DFT results

Task: estimate the HSE06 result for the complex formed by a nitrogen substitutional on oxygen and an aluminum substitutional on germanium in α-quartz GeO2 (space group No. 152) (charge 0, spin 1, about C1 symmetry, nucleus: Ge with 3 O at 1.73 Å and 1 N at 1.88 Å, 1.88 Å from the atom with the most spin) (remark: the isotropic part lacks core polarization).
Answer: ⁷³Ge Fermi contact hyperfine interaction 14.2 MHz and anisotropic ⁷³Ge hyperfine coupling constant b (A∥ = a + 2b) 0.50 MHz

Q: What does DD-PBE0 on HSE06 geometries give for the complex formed by nitrogen on a lattice site and carbon on a lattice site in Ge (at the measured lattice, charge -2, spin 1/2, about C1 symmetry, nucleus: Ge with 3 Ge at 2.49 to 2.53 Å, with the most spin) (remark: probably depends on the cell's size; the isotropic part lacks core polarization)?
A: The ⁷³Ge Fermi contact hyperfine interaction is -154 MHz and the anisotropic ⁷³Ge hyperfine coupling constant b (A∥ = a + 2b) is -6.08 MHz.